DFT results

Q: What does r²SCAN give for the N interstitial in monoclinic zirconia (P21/c) (N↑ − N↓ equivalent to 0 μB at q = +5 and 1 μB at q = +4, higher-lying local minimum at q = +5) (remark: one charge is never the lowest (negative U); an unsure charge correction; one charge would lose its carrier to a band; such energies were too low in their lab check)?
A: The vertical photoluminescence energy for electron capture at charge +5 is 2.98 eV.

Q: What does HISS give for a complex of a C atom occupying an O lattice site and the O vacancy in α-alumina (N↑ − N↓ equivalent to 1 μB at q = -1 and 0 μB at q = -2, higher-lying local minimum at q = -1) (remark: such values missed their lab check)?
A: The vertical photoluminescence energy for electron capture at charge -1 is 2.38 eV, the vertical photoionization energy for electron emission from charge state -2 is 5.29 eV, the vertical photoluminescence energy for hole capture at charge -2 is 4.16 eV and the optical ionization energy (vertical) for hole detrapping from charge -1 is 7.06 eV.

Task: estimate the DD-r2SCAN result for a complex of the O vacancy and the O vacancy in monoclinic hafnium oxide (first O site 3-coordinate by Hf, mean 2.08 Å, second O site 3-coordinate by Hf, mean 2.08 Å, spin-only moments 1 μB (charge +3) and 0 μB (charge +2)) (remark: the pair isn't bound at some charges; such values missed their lab check).
Answer: vertical photoluminescence energy for electron capture at charge +3 1.76 eV and vertical photoionization energy for electron emission from charge state +2 3.76 eV

Task: estimate the HSE result for a Pd atom occupying a Ga lattice site in β-gallium oxide (Ga site type: 6 × O at mean 2.00 Å, spin polarization 0 μB at q = +1 and 1 μB at q = 0) (remark: the host also self-traps holes; such energies were too low in their lab check).
Answer: vertical photoluminescence energy for hole capture at charge 0 1.20 eV and optical ionization energy (vertical) for hole detrapping from charge +1 3.66 eV